Calculated properties

- rhombohedral Lu₁₅Bi₁₆RhO₄₈ [R3, no. 146]: r²SCANh theoretical bandgap energy 3.3 eV